B2GP-PLYP-D3(BJ)//ωB97X-D3(BJ) run on gas-phase dissociative ionization e⁻ + tBuCOOH → (CH3)3CCO + OH⁺ + 2 e⁻, parent molecule: pivalic acid (remark: this method's mean absolute error is over its lab check's limit) finished: reaction threshold energy from thermochemistry at 0 K = 17.45 eV
r2SCAN-D4//ωB97X-D3(BJ) run on dissociative electron attachment to gas-phase Ca(OH)₂ forming OH⁻ and Ca(OH) (remark: not checked against measurements) finished: reaction threshold energy from thermochemistry at 0 K = 2.93 eV
CCSD(T)//ωB97X-D3(BJ) run on the gas-phase dissociative electron attachment e⁻ + GaMe(OH) → Ga(OH) + CH3⁻ (remark: not checked against measurements) finished: reaction threshold energy from thermochemistry at 0 K = 0.81 eV
PBE0-D3(BJ)//ωB97X-D3(BJ) run on the gas-phase dissociative ionization e⁻ + AlFCl2 → AlCl2 + F⁺ + 2 e⁻ (remark: not checked against measurements) finished: reaction threshold energy from thermochemistry at 0 K = 23.75 eV
B2GP-PLYP-D3(BJ)//ωB97X-D3(BJ) run on the gas-phase dissociative ionization e⁻ + FeBr2(CO)2 → FeBr2(CO)⁺ + CO + 2 e⁻ (remark: not checked against measurements) finished: reaction threshold energy from thermochemistry at 0 K = 9.78 eV
PBE0-D3(BJ)//ωB97X-D3(BJ) run on the gas-phase dissociative ionization e⁻ + ZrCl(OH)3 → ZrCl(OH)2⁺ + OH + 2 e⁻ (remark: not checked against measurements) finished: reaction threshold energy from thermochemistry at 0 K = 12.09 eV
B2GP-PLYP-D3(BJ)//ωB97X-D3(BJ) run on gas-phase dissociative electron attachment e⁻ + AuMe(C2H4) → AuMe⁻ + C2H4 (remark: not checked against measurements) finished: reaction threshold energy from thermochemistry at 0 K = 0.67 eV
B2GP-PLYP-D3(BJ)//ωB97X-D3(BJ) run on gas-phase dissociative ionization e⁻ + Sr(C5Me5)2 → Sr(C5Me5)⁺ + C5Me5 + 2 e⁻ (remark: not checked against measurements) finished: reaction threshold energy from thermochemistry at 0 K = 8.22 eV
PBE0-D3(BJ)//ωB97X-D3(BJ) run on dissociative electron capture by gaseous PO₂Br to give PO₂ + Br⁻ (remark: not checked against measurements) finished: reaction threshold energy from thermochemistry at 0 K = -0.40 eV
ωB97M-V//ωB97X-D3(BJ) run on gas-phase dissociative electron attachment e⁻ + AlMe2(PH3) → AlMe(PH3) + CH3⁻ (remark: not checked against measurements) finished: reaction threshold energy from thermochemistry at 0 K = 1.95 eV
B2GP-PLYP-D3(BJ)//ωB97X-D3(BJ) run on C₂H₄⁺ + Ru(CO)₃ + 2e⁻ fragmentation channel of gas-phase Ru(C₂H₄)(CO)₃ under electron impact (remark: not checked against measurements) finished: reaction threshold energy from thermochemistry at 0 K = 11.88 eV
r2SCAN-D4//ωB97X-D3(BJ) run on gas-phase dissociative electron attachment e⁻ + IrCp(CO)(py) → Ir(CO)(py)⁻ + Cp, py: pyridine (remark: not checked against measurements; a ground state's spin is unsure) finished: reaction threshold energy from thermochemistry at 0 K = 1.83 eV